Compound  Symmetry  Case  Theory  Remark  Result
Si dangling bond (back-bonded to two Ge and one O) near the HfO₂/SiO₂/Si₀.₇₅Ge₀.₂₅(001) interface with Si₀.₇₅Ge₀.₂₅ strained to Si  -  0.4 Å into the Si0.75Ge0.25 from interface 4, the lower (001) face of Si0.75Ge0.25 against SiO2, total charge -1, reaction: Si-H → H in one of that atom's back bonds  HISS  one path at one site in one model; the same calculation in HSE06 missed its lab check  energy of the transition state relative to the neutral passivated site alone and an electron at the conduction edge of Si0.75Ge0.25 2.56 eV
h-BN  P63/mmc  C on B's site, at the measured lattice, charge 0, spin 1/2, about C3v symmetry, nucleus: B with 3 N at 1.44 to 1.45 Å, 2.49 Å from the atom with the most spin, mean of 6 alike  HSE  in a test radical the isotropic part was over 25% off the all-electron value  isotropic ¹¹B hyperfine coupling a 1.57 MHz; axial ¹¹B hyperfine coupling b (A∥ = a + 2b) 1.72 MHz